{"formula": "CrIr3", "sg": "Pm-3m", "case": "+1.5% biaxial strain in the (110) plane, other dimensions held", "xc": "DFT-r2SCAN", "density of states N(E) averaged over approximately EF ± 0.2 eV [states/eV per atom]": 0.692, "Fermi velocity averaged over the Fermi surface [10⁵ m/s]": 5.761, "spin polarization ratio near the Fermi energy [%]": 40.24, "largest local spin magnetic moment μ_spin [μ_B]": 2.524, "strain energy per atom [meV per atom]": 14.57, "avg. in-plane stress (+ = tension) [GPa]": 10.80}
{"formula": "AgCu", "sg": "I41/amd", "xc": "HSE12s", "density of states N(E) averaged over approximately EF ± 0.2 eV [states/eV per atom]": 0.236, "Fermi velocity averaged over the Fermi surface [10⁵ m/s]": 14.13}
{"formula": "In4BSb5", "sg": "R3m", "xc": "rMS-RPBEl", "density of states N(E) averaged over approximately EF ± 0.2 eV [states/eV per atom]": 0.083}
{"formula": "Zn3AuLa", "sg": "I4mm", "xc": "optB86b-vdW", "density of states N(E) averaged over approximately EF ± 0.2 eV [states/eV per atom]": 0.717}